Mg<sub>4</sub>ZnSTeSe<sub>3</sub> in P1, #1
functional: SCAN0
remark: doubtful: it includes the strain energy of another functional's geometry
enthalpy of mixing ΔH<sub>mix</sub> from the P1 end members Mg<sub>4</sub>ZnSSe<sub>4</sub> and Mg<sub>4</sub>ZnSTe<sub>4</sub>: 16.08 meV atom⁻¹